First-principles data

amorphous HfF4, ligand transfer F* + BBr3 → Br* + BFBr2, which hands Br to a top Hf atom (originally bonded to 6 F), 1.39 nm² cell; rev-vdW-DF2//r2SCAN+rVV10 (remark: r2SCAN+rVV10 missed its lab check on barriers; a more strongly bound state lies off this path; one site of one small amorphous model); overall activation barrier including product desorption (maximum energy increase from any state to a subsequent one) 0.07 eV
H-covered Ge(110), reaction Cl(g) + H* → HCl(g) (abstraction by a radical) at a surface Ge atom, 1.36 nm² cell; HSE06-D3(BJ)//r2SCAN+rVV10 with a CCSD(T) cluster correction (remark: r2SCAN+rVV10 missed its lab check on barriers; no saddle was found); effective energy barrier including the desorption step (largest climb from any state to any later state) 0.17 eV
N diffusion into the Si-terminated hexagonal MoSi2(10-11) surface, the most weakly bound atom of an adsorbed layer of 5.6 N atoms/nm² (4 per cell), with the others left on the surface, from its most stable site up to 2.15 Å deep to that 2.15 to 4.3 Å deep; RPBE on rescaled rev-vdW-DF2 geometries (remark: not checked against measurements; the layer reconstructs the surface, and other reconstructions may be lower; metastable, as a structure with another adatom moved lies lower; a lower route may have been missed); overall barrier height excluding zero-point energy 2.22 eV
outward diffusion of H at the Si-terminated TaSi2(10-12) surface, the most weakly bound atom of an adsorbed layer of 9.8 H atoms/nm² (10 per cell), with the others left on the surface, from its most stable site up to 2.15 Å deep to that on the surface; RPBE on rescaled rev-vdW-DF2 geometries (remark: not checked against measurements; metastable, as a structure with another adatom moved lies lower); overall barrier height excluding zero-point energy 0.23 eV
B in-diffusion at Ir(211) (stepped surface), 1.4 B atoms/nm², from its most stable site up to 2.15 Å deep to that 2.15 to 4.3 Å deep; rev-vdW-DF2 (remark: not checked against measurements); overall barrier height excluding zero-point energy 2.48 eV; zero-point energy correction to the barrier -0.02 eV; kinetic prefactor (300 °C) 7e+12 s⁻¹
F diffusion into the Co/Si-terminated CoSi2(110) surface, the most weakly bound atom of an adsorbed layer of 9.9 F atoms/nm² (8 per cell), with the others left on the surface, from its most stable site on the surface to that up to 2.15 Å deep; r2SCAN+rVV10 on rescaled rev-vdW-DF2 geometries (remark: not checked against measurements; the shallow and deep sites lie at nearly one depth; the layer reconstructs the surface, and other reconstructions may be lower; metastable, as a structure with a displaced host atom lies lower; the saddle leads to a state with another adatom moved); overall barrier height excluding zero-point energy 3.47 eV
ZnF2(110) with one added ZnF2 unit, ligand transfer F* + Al(CH3)3 → CH3* + AlF(CH3)2, which hands CH3 to the added Zn atom (originally bonded to 5 F), 1.65 nm² cell; HSE06-D3(BJ)//r2SCAN+rVV10 (remark: r2SCAN+rVV10 missed its lab check on barriers; a surface atom is also pulled from its site; no saddle was found; the barrier from the intact adsorbed state is unknown); overall activation barrier including product desorption (maximum energy increase from any state to a subsequent one) 1.99 eV
outward diffusion of O at the Al/Ru-terminated RuAl(110) surface, the most weakly bound atom of an adsorbed layer of 5.3 O atoms/nm² (4 per cell), with the others left on the surface, from its most stable site 2.15 to 4.3 Å deep to that up to 2.15 Å deep; BEEF-vdW on rescaled rev-vdW-DF2 geometries (remark: not checked against measurements); overall barrier height excluding zero-point energy 1.09 eV